Simulation summary

| compound | system | method | remark | log10 of k in 1/s for the activated step at a temperature of 100 °C | log10 of k in 1/s for the activated step at a temperature of 200 °C | log10 of k in 1/s for the activated step at a temperature of 300 °C | log10 of k in 1/s for the activated step at a temperature of 400 °C |
|---|---|---|---|---|---|---|---|
| amorphous SiO2 with 4.1 OH per nm² | reaction O-H* + O-B(OH)2* → (O)2B(OH)* + H2O (condensation; following O-H* + BCl3 → O-BCl2* + HCl and then O-BCl2* + H2O → O-BCl(OH)* + HCl and then O-BCl(OH)* + H2O → O-B(OH)2* + HCl; the grafted B is bonded to one O of the surface), 1.45 nm² cell | transition-state theory on rev-vdW-DF2//r2SCAN+rVV10 | not checked against measurements; one patch of a glass that a learned potential made | 4.3 | 6.0 | 7.0 | 7.8 |